Na2MnU2(C2O4)6·4H2O in P-1, No. 2
functional: HSE06
computed E_g: 3.09 eV

RbBiIn2Br6 in R3
functional: HSE06
computed E_g: 3.14 eV

NdAgAs2 in Pnma, No. 62
functional: r²SCAN
remark: 4f levels left out
computed E_g: 0.00 eV

AmOBr3 in C2/m, No. 12
functional: HSE06
computed E_g: 0.00 eV

Mn2Ti2O5Br2 in I4/mmm
functional: HSE06
computed E_g: 2.97 eV

Cs3TbEr2Se6 in C2/m, No. 12
functional: HSE06
remark: 4f levels left out
computed E_g: 2.57 eV

Tl3Sc2CrS6 in C2/m, No. 12
functional: HSE06
computed E_g: 1.04 eV

Rb4Tb3BiS8 in R-3m, No. 166
functional: HSE06
remark: 4f levels left out
computed E_g: 3.12 eV

PtS2Cl8 in P21/c, No. 14
functional: HSE06
computed E_g: 2.97 eV

CeEr2YN4 in P2/m
functional: HSE06
remark: 4f levels left out
computed E_g: 0.00 eV

Ce2BiON in I-4m2
functional: HSE06
computed E_g: 0.00 eV

C10H22Cl2N2O4 in P-1
functional: HSE06
computed E_g: 6.63 eV